Calculated properties

With PBEsol, we obtain for hexagonal Ba2PtCu (P63/mmc) a density of 6.35 g/cm³ and a states at Fermi level of 1.12 per eV per atom.

Calculations on TiAu2Cd (Fm-3m) with PBE yield a density of 12.71 g/cm³, an energy above competing phases of 47 meV/atom, a cohesive energy of 3.33 eV/atom and a states at Fermi level of 0.59 per eV per atom.

Calculations on rhombohedral InTaSe2 (R-3m) with PBE yield a density of 7.56 g/cm³, an energy above competing phases of 78 meV/atom, a cohesive energy of 4.50 eV/atom and a states at Fermi level of 0.45 per eV per atom.

With r²SCAN+rVV10, we obtain for tetragonal KBa2SbO (P4/mmm) a density of 4.96 g/cm³, an energy above competing phases of -7 meV/atom and a cohesive energy of 3.96 eV/atom.

Calculations on triclinic Na3Hg6Sn4F23 (P1) with r2SCAN yield a density of 6.00 g/cm³, an energy above competing phases of 29 meV/atom and a cohesive energy of 3.42 eV/atom.

Calculations on tetragonal CsAuH4 (I4/mcm) with r²SCAN+rVV10 yield a density of 4.98 g/cm³, an energy above competing phases of 72 meV/atom and a cohesive energy of 2.47 eV/atom.

Calculations on rhombohedral Sr3Cu3Zn (R3m) with r2SCAN yield a density of 4.39 g/cm³, an energy above competing phases of 21 meV/atom, a cohesive energy of 2.75 eV/atom and a states at Fermi level of 0.57 per eV per atom.

In the lab, GaSe (hexagonal) shows a density of 5.03 g/cm³ (300 K). With r²SCAN+rVV10, we obtain for hexagonal GaSe (P-6m2) a density of 5.02 g/cm³, an energy above competing phases of -90 meV/atom and a cohesive energy of 3.53 eV/atom.

With r2SCAN, we obtain for hexagonal BaPtSb (P63/mmc) a density of 8.41 g/cm³, an energy above competing phases of 7 meV/atom, a cohesive energy of 4.51 eV/atom and a states at Fermi level of 0.88 per eV per atom.

With r2SCAN, we obtain for tetragonal YSc3Cu2 (P4/mmm) a density of 4.65 g/cm³, an energy above competing phases of 66 meV/atom, a cohesive energy of 4.13 eV/atom and a states at Fermi level of 1.03 per eV per atom.

Calculations on orthorhombic PtSbS (Pca21) with r2SCAN yield a density of 9.24 g/cm³, an energy above competing phases of 37 meV/atom, a cohesive energy of 4.18 eV/atom and a states at Fermi level of 0.23 per eV per atom.

With r²SCAN+rVV10, we obtain for tetragonal BaSrSn (P4/nmm) a density of 4.54 g/cm³, an energy above competing phases of 52 meV/atom and a cohesive energy of 3.30 eV/atom.

Calculations on cubic WZn7 (Fm-3m) with r2SCAN yield a density of 9.31 g/cm³, a cohesive energy of 2.21 eV/atom and a states at Fermi level of 0.236 per eV per atom.

With r²SCAN+rVV10, we obtain for NaGeI3 (P1) a density of 4.39 g/cm³, an energy above competing phases of 42 meV/atom and a cohesive energy of 2.64 eV/atom.

With r2SCAN, we obtain for hexagonal ThIrSb (P63mc) a density of 12.52 g/cm³, a cohesive energy of 6.17 eV/atom and a states at Fermi level of 0.265 per eV per atom.

With r2SCAN, we obtain for TiVH2 (P2/m) a density of 4.81 g/cm³, an energy above competing phases of 100 meV/atom, a cohesive energy of 3.82 eV/atom and a states at Fermi level of 0.55 per eV per atom.

With r²SCAN+U, we obtain for rhombohedral Ni3MnO6 (R3) a density of 5.85 g/cm³ and an energy above competing phases of 20 meV/atom.

In the lab, Na2SiO3 (Cmc21) shows a density of 2.61 g/cm³ (orthorhombic, 293 K). With r²SCAN+rVV10, we obtain for orthorhombic Na2SiO3 (Cmc21) a density of 2.68 g/cm³ and a cohesive energy of 5.19 eV/atom.

Calculations on orthorhombic NaZn2BO4 (Pmn21) with r2SCAN yield a density of 4.66 g/cm³ and a cohesive energy of 4.70 eV/atom.

With LDA, we obtain for cubic LiInSb (F-43m) a density of 5.16 g/cm³ and a states at Fermi level of 0.85 per eV per atom.

Calculations on Li3LuAs2 (P-3m1) with r2SCAN yield a density of 5.70 g/cm³ and a cohesive energy of 3.58 eV/atom.

With r2SCAN, we obtain for A15 Ti3Hg (Pm-3n) a density of 8.28 g/cm³ and a states at Fermi level of 0.82 per eV per atom.

Calculations on CaPb4O5 (I4/m) with r2SCAN yield a density of 8.52 g/cm³, an energy above competing phases of 89 meV/atom and a cohesive energy of 4.31 eV/atom.

Calculations on orthorhombic Zn2AlSbN4 (Pmn21) with r2SCAN yield a density of 5.72 g/cm³, an energy above competing phases of 36 meV/atom and a cohesive energy of 3.92 eV/atom.